DFT results

formula, space group, case, observed, theory, result
LiCuFe4O8, R3m, "double counting: following, kelvin: 600", -, PBEsol+DMFT at 600 K, "magnetic ions' share of the states at the poorer edge of the gap by DMFT, taken as 0 if there is no gap or a wide band sets it 0.0 %"
Mn3O4, Pbam, -, -, r²SCAN, calculated band gap 0.16 eV
KBaFeRhO6, F-43m, -, -, r2SCAN+U, density 5.74 g/cm³
GaP3O9, Cc, -, -, r²SCAN, density 3.26 g/cm³; energy above competing phases 8 meV/atom; cohesive energy 5.25 eV/atom
V2Be3B, P63/mmc, -, -, r²SCAN, formation energy -0.35 eV per atom
hexagonal Cl₃CoCs, P6₃/mmc, -, -, r2SCAN+U, density 3.58 g/cm³; energy above competing phases -26 meV/atom
VReCl6, P-31m, -, -, HSE06, net magnetic moment 0.00 μB per atom
monoclinic Bi₆La₆Pd₇, Cm, -, -, r²SCAN, formation energy -1.02 eV per atom
Ge2RuI6, C2/m, -, -, r2SCAN+rVV10, calculated gap's slope with the logarithm of the volume 0.28 eV; gap's slope with pressure -17.2 meV per GPa; calculated least direct gap's slope with the logarithm of the volume -1.09 eV
cubic CNi₂Ta₄, Fd3̄m, -, -, r²SCAN, formation energy -0.47 eV per atom
AgCu(SeO3)2, P21/m, -, -, r²SCAN, net magnetic moment 0.00 μB per atom
Mg2CdWN4, Pmn21, -, -, r²SCAN, volume 13.6 Å³ per atom
MgTiTeO6, P42nm, -, -, r²SCAN, bulk modulus 184 GPa
rhombohedral ClLuO, R3̄m, -, -, DD-r2SCANH with spin-orbit coupling, calculated band gap 7.35 eV
orthorhombic Be₄MoN₂O₃, Pmn2₁, -, -, r²SCAN, formation energy -2.07 eV per atom
PbO2, Pnma, -, "PbO2 (P42/mnm): density 9640 kg/m³ (298 K), cohesive energy 970.7 kJ/mol (298 K)", r²SCAN, density 9.00 g/cm³; energy above competing phases 64 meV/atom; cohesive energy 3.73 eV/atom